DFT results

Task: estimate the r²SCAN result for a (101̄1) slab of Ga₂Fe₃ (R3̄m, rhombohedral) (10.1 Å slab) (remark: doubtful: it includes the strain energy of another functional's geometry).
Answer: E_surf 1.61 J/m^2